{"formula": "monoclinic Al₂O₃(100)/α-Ta(110)", "xc": "r2SCAN+rVV10", "remark": "this method missed its lab check", "electronic permittivity of the film along the normal": 3.02}
{"formula": "WSi₂(110)/Si(001) interface with interstitial H", "case": "1.12×10¹⁴/cm²", "xc": "r²SCAN", "remark": "an idealized interface; this method failed its lab check", "segregation energy (from the interior of Si) [eV]": -1.93, "segregation energy (from the interior of WSi2) [eV]": -1.62, "partition energy (inside WSi2 less inside Si) [eV]": -0.31, "shift of the electron barrier (doped less clean) [eV]": -0.03}
{"formula": "amorphous SiO₂/InGaAs₂ gate stack", "xc": "r2SCAN with hybrid band edges, after melting in r2SCAN", "remark": "this method failed its lab check", "electron barrier [eV]": 4.566, "hole barrier [eV]": 4.743}
{"formula": "interface between NbC and Si(110)", "xc": "r²SCAN", "interface energy [J/m²]": 0.73}
{"formula": "interface between YCu₅ and AlN(101̄0)", "xc": "r2SCAN with HSE06 band edges", "remark": "this method failed its lab check", "electron barrier [eV]": 2.50, "hole barrier [eV]": 3.11}
{"formula": "Os(0001) on CdF2(110) (fluorite structure)", "xc": "r2SCAN+rVV10 with HSE06 band edges", "electron barrier [eV]": 0.82}
{"formula": "cubic ZnTe(110)/hexagonal ScAl₃C₃(0001)", "xc": "r2SCAN+rVV10", "work of separation [J/m²]": 1.54, "shortest distance across [Å]": 2.10, "interface dipole [eV]": 3.22}
{"formula": "Pm-3m TiTc(110) on P4/nmm CaHI(001)", "xc": "r2SCAN+rVV10 with HSE06 band edges", "remark": "this method failed a lab check: a barrier's change between two metals on one substrate", "electron barrier [eV]": 0.73, "hole barrier [eV]": 3.18}